At the r2SCAN + SOC level, holes in Sr3Ta2O8 [#15] (remark: The holes are so heavy that they may hop rather than move in bands, which the calculation assumes) shows a highest power factor normalised by the relaxation time at 600 K of 6.7 ×10¹⁰ W/(m K² s) and a highest power factor normalised by the relaxation time at 900 K of 6.7 ×10¹⁰ W/(m K² s).

At the r2SCAN + SOC level, Sr2CoAsN [P4/mmm] shows an As orbital moment for magnetization along the a axis of 0.005 μ_B.

At the r2SCAN+rVV10 level, the 197Au Mössbauer spectrum of TlAuZrSe3 [P21/m] shows an Au quadrupole splitting of -0.87 mm/s, an electric field gradient Vzz at Au of -7.98 ×10²¹ V/m² and an EFG asymmetry (Au) of 0.41.

At the r2SCAN+rVV10 level, Rb3Bi3NpS8 [#166] shows a number of 4p electrons per rubidium atom in filled states of 6.0, a centre of gravity of the occupied Rb 4p states with respect to the top of the valence band of -10.83 eV, a number of 6s electrons per bismuth atom in filled states of 2.0, a centre of gravity of the occupied Bi 6s states with respect to the top of the valence band of -9.91 eV, a number of 6p electrons per bismuth atom in filled states of 2.1 and a number of 6d electrons per neptunium atom in filled states of 2.3.

According to r²SCAN, Ni2W(CN)8 [#140] (T/K = 300) has a κL,a of 3.9 W m-1 K-1, a b-direction phonon thermal conductivity kph of 3.9 W m-1 K-1 and a c-axis lattice thermal conductivity of 5.7 W m-1 K-1.

At the r2SCAN+U level, Cu2CoF6 [#9] (T/K = 300) shows a % of heat-carrying phonon scattering from 4ph processes of 30 and an off-diagonal contribution to lattice thermal conductivity in percent of 42.

At the r²SCAN level, Pr3Os [#62] shows an electric field gradient Vzz at Os of 13.7 ×10²¹ V/m², an EFG asymmetry (Os) of 0.69, an Os NQCC (absolute value) of 285 MHz and a position of the highest-frequency peak in the osmium NQR spectrum of 153 MHz.

According to HSE06, N on O's site next to N on O's site in rhombohedral LaAlO3 [R-3c] (remark: the host may rearrange around N_O(+2)) has a pair binding energy for N_O[2+] + N_O[2+] ⇌ (N_O-N_O)[4+] (isolated defects minus complex) of 3.39 eV and a pair binding energy for N_O[0] + N_O[2+] ⇌ (N_O-N_O)[2+] (isolated defects minus complex) of 3.19 eV.

According to r2SCAN + SOC, Fe2CoGaC [C2/m] has an orbital moment of Fe with magnetisation in the [1 0 0.09] direction of 0.054 μ_B, an orbital moment of Co with magnetisation in the [1 0 0.09] direction of 0.051 μ_B, an orbital moment of Fe with magnetisation in the [−0.02 0 1] direction of 0.036 μ_B and an orbital moment of Co with magnetisation in the [−0.02 0 1] direction of 0.070 μ_B.

According to r²SCAN, Sc5CoIn2 [#55] has a mean spins by Hirshfeld partitioning (Co) of 1.43 μB.

At the HSE06 + SOC level, holes in K2ZnCr4O14·2H2O [#2] (remark: The holes are so heavy that they may hop rather than move in bands, which the calculation assumes) shows a highest power factor normalised by the relaxation time at 300 K of 4.7 ×10¹⁰ W/(m K² s), a highest power factor normalised by the relaxation time at 600 K of 6.3 ×10¹⁰ W/(m K² s) and a highest power factor normalised by the relaxation time at 900 K of 6.4 ×10¹⁰ W/(m K² s).

At the r2SCAN + SOC level, VSb(PO4)2 [#11] shows an orbital moment of V with magnetisation in the [1 0 0.36] direction of -0.035 μ_B.

At the r²SCAN level, a-Fe65Ta17B18 (remark: a learned potential made the glass; the density missed its lab check) shows a mean coordination by solid-angle shells of 12.085 and a mean bond length by solid-angle shells of 2.553 Å.

According to G0W0@r2SCAN, LaCuOS [P4/nmm] (on the r2SCAN structure) has a theoretical minimum direct band gap of 3.09 eV. As measured, it has an optical gap of 3.1 eV (reflectivity).

At the r2SCAN with HSE06 band edges level, a silicon-on-nitrogen antisite defect in sinoite (Si2ON2) (remark: further charges may be stable) shows a number of unpaired spins in charge state +2 of 1.

According to G0W0@HSE06, Cs3Cu2I5 [#62] (cell and ions relaxed in r2SCAN+rVV10) has a theoretical band-gap energy of 4.95 eV. When it is measured, the band gap is 3.8 eV (single crystal).